Simulation summary

crystal; space group; case; theory; remark; result
amorphous In-Ga-Zn oxide (In:Ga:Zn = 4:2:3); -; "Ga atom (neighbours O at 1.81, 1.83, 1.84 and 1.90 Å; nearest metal Zn at 3.05 Å), defect-free, quenched sample 1"; r2SCAN ΔSCF; "not checked against measurements; a learned potential made the glass"; core-level Ga 2p binding-energy shift (relative to its element's mean in the defect-free film) -0.33 eV
decomposition of the PF adsorbate to F and P adatoms on cobalt (0001); -; -; harmonic transition-state theory on RPBE//rev-vdW-DF2; -; "log10 of the forward rate constant in s⁻¹ (200 °C) 4.6; log10 of the forward rate constant in s⁻¹ (300 °C) 6.1; log10 of the forward rate constant in s⁻¹ (400 °C) 7.2; log10 of the backward rate constant in s⁻¹ (300 °C, per site at unit coverages) 6.1"
bare anatase TiO2 (101) slab; -; etch step CH3Cl(g) → CH3 (on 1 O) + Cl (on 1 Ti) (CH3Cl breaking its C-Cl bond), 1.16 nm^2 surface supercell; ωB97M-V//r2SCAN+rVV10; not checked against measurements; "activation barrier (from the adsorbed state) 1.75 eV; transition-state energy (relative to the separated reactants) 1.14 eV; reverse barrier 1.91 eV; overall barrier (largest rise from any state to a later one) 1.75 eV"
the reaction Ti(CH3)2Cp2* → Ti(CH3)Cp2* + CH3* on Si-terminated C49-TiSi2(021) (axes a < c < b); -; -; harmonic transition-state theory on optB88-vdW//rev-vdW-DF2; "the same calculation in rev-vdW-DF2 missed its lab check on barriers; only an estimate, as no saddle converged"; "log10 of the forward rate constant in s⁻¹ (200 °C) 8.4; log10 of the forward rate constant in s⁻¹ (300 °C) 9.0; log10 of the forward rate constant in s⁻¹ (400 °C) 9.4; log10 of the backward rate constant in s⁻¹ (300 °C, per site at unit coverages) 3.8; log10 of the reaction probability per collision from the gas (300 °C) 0.0"
neutral Br atom interacting with a neutral W atom in vacuum; -; classical trajectories on the repulsive branch of the lowest potential curve found, at the stated c.m. energy; scalar-relativistic CCSD(T); not checked against measurements; "momentum-transfer cross section (at 100 eV) 4.93 Å²; momentum-transfer cross section (at 300 eV) 3.15 Å²; momentum-transfer cross section (at 1000 eV) 1.76 Å²"
baddeleyite-type hafnium oxide; -; Ta interstitial (Ta_i), spin-polarized, total moment 1 μB at charge state -2 and 0 μB at charge state -3; r2SCAN; "one charge is never the lowest (negative U); the carrier changes its orbital on the way; one charge would lose its carrier to a band; from an extrapolated curve; such barriers missed their lab check, and real ones can be far lower"; Marcus capture barrier (electron capture at charge -2) 0.28 eV
oxidative addition reaction Ru(CH2CHCHCH2)(CO)2 + NH3 → RuH(CH2CHCHCH2)(NH2)(CO)2 in the gas phase; -; -; CCSD(T)//ωB97X-D3(BJ); "the same calculation in ωB97M-V missed its lab check on activation energies; part of the path wasn't followed, so the barrier may be higher; its basis overbinds saddles with such heavy atoms, so the barrier is probably too low"; activation enthalpy at 298 K (from separated reactants, singlet path) 81.8 kJ/mol
the aqueous cleavage of the Si-O bond of Si(OH)2F-OSi(OH)3 (a cluster model of SiO2) by HF2⁻; -; 3 further explicit waters, etchant at 1 mol/L, associative path; r2SCAN-D4/SMD//B3LYP-D4; "this method missed its lab check; in ωB97M-V/SMD it lies below a neighboring minimum, so is no barrier from that side"; Gibbs energy of the second transition state relative to the separated reactants (H transfer, 25 °C) 6.0 kJ/mol
atomic F on the Si-terminated NiSi2(111) surface; -; 2.0 F atoms/nm², most stable site; rev-vdW-DF2; -; "largest displacement of a host atom 0.04 Å; strain energy of the host lattice 0.03 eV"
amorphous SiO2 with 4.1 OH per nm²; -; tricarbonyl(1,3-cyclohexadiene)ruthenium adsorbed, 1.45 nm² cell; r2SCAN+rVV10; "not checked against measurements; one patch of a glass that a learned potential made; the slab has a lower form"; molecular adsorption energy (negative if bound) -0.96 eV
decomposition of adsorbed CCCHCHCCC to adsorbed CCHCHCC and adsorbed C2 on the Ru(0001) surface; -; -; harmonic transition-state theory on optB88-vdW//rev-vdW-DF2; "the same calculation in rev-vdW-DF2 missed its lab check on barriers; the barrier may be too low, as DFT didn't follow the whole path"; "log10 of the forward rate constant in s⁻¹ (200 °C) 1.1; log10 of the forward rate constant in s⁻¹ (300 °C) 3.2; log10 of the forward rate constant in s⁻¹ (400 °C) 4.6; log10 of the backward rate constant in s⁻¹ (300 °C, per site at unit coverages) 2.6"
H interstitial in amorphous In-Ga-Zn-O (In:Ga:Zn = 1:1:2); -; +1 charge state, OH with O bonded to Zn (2.10 Å) and In×2 (2.19/2.25 Å), d(H···O) = 2.09 Å to the next O; r2SCAN; "a learned potential made the glass; this method's wavenumbers just missed their lab check"; "harmonic O-H stretch wavenumber 3590 cm-1; O-H bond length 0.975 Å; Bader charge of H 0.60 e"
gas-phase DEA reaction MoO2Br2 + e⁻ → MoOBr2⁻ + O; -; -; CCSD(T)//ωB97X-D3(BJ); "not checked against measurements; some of this molecule's thresholds have a large triples correction"; thermochemical threshold energy at 0 K 3.91 eV
bare Cu(100); -; reaction aniline → C6H6N* + H* (by C-H scission), 1.01 nm² cell; r2SCAN+rVV10; -; "C-H distance at the transition state (a bond that the reaction breaks) 1.65 Å; lower bound on the transition state's imaginary frequency 1093 cm-1"
Cl-covered Mo(110) at a coverage of 7.2 Cl atoms/nm², starting from the clean surface; -; reaction 1/2 Cl2(g) → Cl(surface), 0.84 nm^2 surface supercell; RPBE//r2SCAN+rVV10; r2SCAN+rVV10 missed its lab check; "mean reaction energy (from zero up to this coverage) -2.38 eV; mean reaction energy (from 4.8 per nm² up to this coverage) -2.09 eV"
bimolecular gas-phase abstraction step SiCl3 + TaCl5 → SiCl4 + TaCl4; -; -; ωB97X-D3(BJ); -; "Hirshfeld charge on the Ta in the first product 0.54 e; Si-Cl distance (new bond in the second product) 2.02 Å; Si-Cl Mayer bond order (new bond in the second product) 1.25; Hirshfeld charge on the Si in the second product 0.34 e"
gas-phase dissociative ionization e⁻ + Si(OMe)2(OtBu) → Si(OMe)(OtBu) + OCH3⁺ (rearranged) + 2 e⁻; -; -; ωB97M-V//ωB97X-D3(BJ); not checked against measurements; thermochemical threshold energy at 0 K 9.82 eV
the reaction Rh(cyclo[CCHCHCHCH])* → Rh* + cyclo[CCHCHCHCH]* on Rh(111); -; -; harmonic transition-state theory on RPBE//rev-vdW-DF2; -; "log10 of the forward rate constant in s⁻¹ (200 °C) 3.6; log10 of the forward rate constant in s⁻¹ (300 °C) 5.2; log10 of the forward rate constant in s⁻¹ (400 °C) 6.3; log10 of the backward rate constant in s⁻¹ (300 °C, per site at unit coverages) 11.5"
C2H5(ads) on Al3Sc(111), mixed Al–Sc termination; -; cell cross-section 1.16 nm^2; RPBE//rev-vdW-DF2; not checked against measurements; "mean formation energy per adsorbate (7.7 per nm², against CH4(g) and H2(g)) 2.39 eV; mean formation energy per adsorbate (8.6 per nm², against CH4(g) and H2(g)) 2.62 eV; mean formation energy per adsorbate (10.3 per nm², against CH4(g) and H2(g)) 3.02 eV"
a-ZrF4; -; reaction ZrCl3* + F* + HCl(g) → ZrCl4* + HF(g) at a top Zr atom (originally bonded to 6 F), 1.39 nm^2 surface supercell; r2SCAN+rVV10; "not checked against measurements; a state may be metastable; one site of one small amorphous model"; reaction energy of the ligand's uptake 0.68 eV
rhombohedral BaTiO3; R3m; Cl on O's site, with the pure elements as reservoirs; rev-vdW-DF2 with HSE06 band edges; not checked against measurements; "formation energy with Fermi level in mid gap 2.03 eV; most stable charge with Fermi level in mid gap 1 e"
gaseous InH(NEt2); -; name: (diethylamido)hydridoindium; ωB97M-V//ωB97X-D3(BJ); not checked against measurements; "vertical ionization energy 7.37 eV; adiabatic ionization energy 5.98 eV; vertical electron affinity 1.10 eV; adiabatic electron affinity 1.66 eV; anion vertical detachment energy 2.00 eV"
Hf-substituted perovskite SrTiO3 (1 Hf on Ti sites per 4 formula units); -; (111) film, +2% epitaxial strain, P1 structure; HSE06 on r2SCAN+rVV10 geometries; "not checked against measurements; for one orientation of the dopants"; calculated band gap 4.00 eV
gaseous Au(N2)⁺; -; singlet, rearranged, cation of: (dinitrogen)gold; ωB97X-D3(BJ); -; Hirshfeld charge on the Au atom 0.77 e